Computed values

A neutral niobium vacancy (V_Nb) in NbS2F2 (P-1) (30-atom cell, chemical potentials of the pure elements) was studied in PBEsol (remark: doubtful: it includes the strain energy of another functional's geometry), where its ΔEf equals 5.42 eV.
A nitrogen dopant on a sulfur site (N_S) (site 2 of 4) in HfTiS2Se2 (P3m1) (1/12 substitution) was studied in r²SCAN+D3(BJ), where its unit-cell edge length a equals 3.560 angstrom, its c equals 23.89 angstrom, its average bond length at the dopant site (3 nearest neighbors) equals 2.030 angstrom and its relative change in volume per atom equals -1.437 %.